DFT results

PtNaSeS (C2/m, no. 12) | TASK | theoretical difference between the minimum direct gap and the fundamental gap with the TASK functional 0.20 eV
Sc2VB5 (Cmcm) | r²SCAN | E_f -0.83 eV per atom
TiMgF₆ (R3̄, no. 148) | r²SCAN | modulus of rigidity 31 GPa | Young's modulus 58 GPa
MgCu₂GeTe₄ (I4̄2m, no. 121) | r²SCAN | E_f -0.34 eV per atom
Ta₂HfAs₂Se (P6̄m2, no. 187) | r²SCAN | incompressibility 160 GPa
PbTe3 (P4/mmm), (111) surface | r²SCAN+rVV10 | WF 4.44 eV
AlSb(BO3)2 (R-3) | rev-vdW-DF2 | magnetic moment per atom 0.00 Bohr magnetons per atom
Bi₈SnSe (Imm2, no. 44) | r²SCAN+rVV10 | avg. imaginary dielectric constant from band-to-band transitions (800–2500 nm) 72.3 | mean absorption cross section per unit volume of a small sphere in water at wavelengths from 700 to 1350 nm 1.7 μm² per μm³ | mean absorption cross section per unit volume of a small sphere in water at wavelengths from 400 to 700 nm 8.7 μm² per μm³
OsOBr₂ (Immm, no. 71) | r²SCAN+rVV10 | V/N 20.8 Å³ per atom
Al₂AcLaO₆ (P4/mmm, no. 123), temperature: 300 | HSE | κph at 300 K along the most thermally conductive direction, from the BTE at the HSE06 level 11.01 W/m-K | average isotopically pure lattice thermal conductivity at 300 K (BTE, HSE06) 10.52 W/m-K | 4-phonon scattering normalised by total scattering for heat-transporting modes at 300 K (phonon Boltzmann equation, HSE06 hybrid DFT) 9.0 % | HSE06 BTE mean free path Λ50 at 50% thermal conductivity accumulation at 300 K 4.7 nm | a-axis lattice thermal conductivity at 300 K (BTE, HSE06) 10.24 W/m-K | κ_lat along the b axis at 300 K from the phonon Boltzmann equation in HSE06 10.24 W/m-K
CsB₃Se₅ (P2₁2₁2₁, no. 19) | r²SCAN+rVV10 | V/N 26.3 Å³ per atom
BiSrLi(210) (Pnma, no. 62) | r²SCAN+rVV10 | E_vac − E_VBM 3.95 eV
Sn₂Ti₅Cu₇Na₁₄O₂₈ (C2/m, no. 12) | HSE06, on the structure from r²SCAN+U | electronic part of the relative permittivity (εel) 3.89
CrMg₂Sr₂H₈ (R3̄m, no. 166) | r²SCAN+rVV10 | largest local moment 0.79 μ_B | magnetisation μ0M 0.00 T | energy gain of the FM state over the most stable alternative spin configuration -45 meV per magnetic atom
Cd₂SbAs₃ (C2, no. 5), gap: G0W0, wavelength: 365, period: 100, width: 30, height: 150 | Meep, on r²SCAN+rVV10 with the gap of G₀W₀@r²SCAN | wire-grid extinction ratio (ER) at λ = 365 nm 44.9 dB | pass-axis transmittance of the wire grid at 365 nm 61 %
Al₂PdO₄ (I4̄2d, no. 122) | HSE | theoretical minimum vertical gap between the valence and conduction bands 2.90 eV
W₄Sc₃CoY₄O₂₄(010) (P1, no. 1) | r²SCAN+rVV10 | γ_surf 1.24 J/m2
MoB₂S₄(0001) (R3m, no. 160) | r²SCAN+rVV10 | γ_surf 0.18 J/m2
CuAgF₅(203̄) (C2/c, no. 15) | r²SCAN (remark: may be polar) | γ_surf 0.61 J/m2
Mn₂GeO₆ (P4₂/mnm, no. 136) | HSE | theoretical electronic band gap 2.27 eV
V₂TlNa₂Cs₃O₈(101̄) (Pm, no. 6) | r²SCAN | γ_surf 0.28 J/m2
AlHgCsTe₃ (P2₁/c, no. 14) | r²SCAN | theoretical electronic band gap 2.20 eV
ZnInAlO4 (Cmcm) | r²SCAN | theoretical electronic band gap 2.22 eV
Ni₇Sr₈H₂₄ (Pm3̄m, no. 221) | GGA-PBEsol | modulus of rigidity 45 GPa | Young's modulus 113 GPa